First-principles data

compound, functional, remark, thermochemical threshold E_th(0 K) [eV]
gas-phase ion-pair formation e⁻ + GaMe(NiPr2) → GaMe⁺ + NiPr2⁻ + e⁻, ωB97M-V//ωB97X-D3(BJ), not checked against measurements, 8.49
gas-phase dissociative electron attachment e⁻ + ZrEtCl → ZrCl⁻ + C2H5, r2SCAN-D4//ωB97X-D3(BJ), not checked against measurements; a ground state's spin is unsure, 1.88
reaction GaH2(NH2)(g) + e⁻ → GaH(NH2)⁺(g) + H⁻(g) + e⁻, r2SCAN-D4//ωB97X-D3(BJ), not checked against measurements, 9.61
gas-phase dissociative electron attachment e⁻ + Te(SiMe3)Cl → Te(SiMe3) + Cl⁻, r2SCAN-D4//ωB97X-D3(BJ), not checked against measurements, -0.98